DFT results

OH-terminated amorphous SiO₂ (4.1 OH nm⁻²), reaction O-H* + HfCp(NMe2)3 → O-Hf(C5H5)(NMe2)2* + HNMe2 (HfCp(NMe2)3 = (cyclopentadienyl)tris(dimethylamido)hafnium) at a full inhibitor layer of butyl(dimethylamino)dimethylsilane (bound by SiMe2(nBu)(NMe2) + H* → SiC6H15* + C2H7N; 2.1 per nm²), at a gas pressure of 10 Pa, in a 1.45 nm² simulation cell
functional: transition-state theory on r2SCAN+rVV10
remark: not checked against measurements; an unconfirmed saddle; one patch of a glass that a learned potential made; the slab has a lower form; with estimated vibrations
Arrhenius activation energy of the surface reaction starting from the adsorbed state at 250 °C: 0.93 eV
log10 A (s⁻¹), reaction from the adsorbed state, 250 °C: 10.9
log10(k/s⁻¹) from the adsorbed state at 250 °C: 2.0
lg of the reactive collision probability at the surface at 250 °C: -10.9

a-Si₃N₄ with 4.3 NH₂/nm² and 4.3 NH/nm², reaction N-H* + Ru(EtCp)2 → N-Ru(EtCp)* + EtCpH (Ru(EtCp)2 = bis(ethylcyclopentadienyl)ruthenium) at a full inhibitor layer of butylamine (bound by BuNH2 → C4H11N*; 1.7 per nm²), at a gas pressure of 10 Pa, in a 1.16 nm² simulation cell
functional: transition-state theory on r2SCAN+rVV10
remark: not checked against measurements; an unconfirmed saddle; its edge-sharing tetrahedra may be unusually reactive; one patch of a glass that a learned potential made; the slab has a lower form; with estimated vibrations
Arrhenius activation energy of the surface reaction starting from the adsorbed state at 250 °C: 2.50 eV
log10 A (s⁻¹), reaction from the adsorbed state, 250 °C: 12.9
log10(k/s⁻¹) from the adsorbed state at 250 °C: -11.2
log10(k_−1/s⁻¹) for the reverse step at 250 °C: 9.1
lg of the reactive collision probability at the surface at 250 °C: -19.8

Ru (0001), bare, reaction HfCp(NMe2)3 → C11H22HfN3* + H* (by C-H scission; HfCp(NMe2)3 = (cyclopentadienyl)tris(dimethylamido)hafnium) at a full inhibitor layer of butanoic acid (bound by nPrCOOH → C4H7O2* + ½ H2; 6.3 per nm²), less one molecule per cell,, at a gas pressure of 10 Pa, in a 1.57 nm² simulation cell
functional: transition-state theory on r2SCAN+rVV10
remark: not checked against measurements; from a constrained structure, not a true saddle; with estimated vibrations
Arrhenius activation energy of the surface reaction starting from the adsorbed state at 250 °C: 4.81 eV
log10 A (s⁻¹), reaction from the adsorbed state, 250 °C: 8.4
log10(k/s⁻¹) from the adsorbed state at 250 °C: -38.0
lg of the reactive collision probability at the surface at 250 °C: -51.8

W (110), bare, reaction SiH2(NEt2)2 → SiH(NEt2)2* + H* (SiH2(NEt2)2 = bis(diethylamino)silane) at a full inhibitor layer of butanethiol (bound by BuSH → C4H9* + S* + ½ H2; 2.7 per nm²), at a gas pressure of 10 Pa, in a 1.48 nm² simulation cell
functional: transition-state theory on rev-vdW-DF2//r2SCAN+rVV10
remark: not checked against measurements; from a constrained structure, not a true saddle; the inhibitors move aside, over an unknown barrier; the top may be a constrained point on the way into the layer; with estimated vibrations
Arrhenius activation energy of the surface reaction starting from the adsorbed state at 250 °C: 1.28 eV
log10(k/s⁻¹) from the adsorbed state at 250 °C: -0.3
log10(k_−1/s⁻¹) for the reverse step at 250 °C: 1.3
lg of the reactive collision probability at the surface at 250 °C: -12.2

OH-terminated amorphous HfO₂ (6.7 OH nm⁻²), reaction [C2H5O]* + Hf(OtBu)4 → OtBu* + [C2H5O]Hf(OtBu)3 (Hf(OtBu)4 = tetrakis(tert-butoxo)hafnium) at a full inhibitor layer of ethanol (bound by EtOH + OH* → C2H5O* + H2O; 5.9 per nm²), at a gas pressure of 10 Pa, in a 1.19 nm² simulation cell
functional: transition-state theory on HSE06-D3(BJ)//r2SCAN+rVV10
remark: not checked against measurements; crowded by its periodic images; from a constrained structure, not a true saddle; one patch of a glass that a learned potential made; the constraint may raise the top; with estimated vibrations
Arrhenius activation energy of the surface reaction starting from the adsorbed state at 250 °C: 3.11 eV
log10(k/s⁻¹) from the adsorbed state at 250 °C: -21.2

amorphous Al2O3 with 7.2 OH per nm², reaction O-H* + MoCl5 → O-MoCl4* + HCl at a full inhibitor layer of ethanethiol (bound by EtSH + OH* → C2H5S* + H2O; 4.5 per nm²), less one molecule per cell,, 1.11 nm² cell, gas at 10 Pa
functional: transition-state theory on optB88-vdW//r2SCAN+rVV10
remark: not checked against measurements; one patch of a glass that a learned potential made; the slab has a lower form; with estimated vibrations
Arrhenius activation energy of the surface reaction starting from the adsorbed state at 400 °C: 0.79 eV
log10(k/s⁻¹) from the adsorbed state at 400 °C: 7.3
log10(k_−1/s⁻¹) for the reverse step at 400 °C: 9.0
lg of the reactive collision probability at the surface at 400 °C: -0.2

bare Cu(111), reaction HfCp(NMe2)3 → C11H22HfN3* + H* (by C-H scission; HfCp(NMe2)3 = (cyclopentadienyl)tris(dimethylamido)hafnium) at a full inhibitor layer of HCOOH (bound by HCOOH → CHO2* + ½ H2; 6.7 per nm²), 1.48 nm² cell, gas at 10 Pa
functional: transition-state theory on rev-vdW-DF2//r2SCAN+rVV10
remark: not checked against measurements; an unconfirmed saddle; the inhibitors move aside, over an unknown barrier; with estimated vibrations
Arrhenius activation energy of the surface reaction starting from the adsorbed state at 250 °C: 0.55 eV
log10(k/s⁻¹) from the adsorbed state at 250 °C: 7.4
log10(k_−1/s⁻¹) for the reverse step at 250 °C: 6.0
lg of the reactive collision probability at the surface at 250 °C: -4.7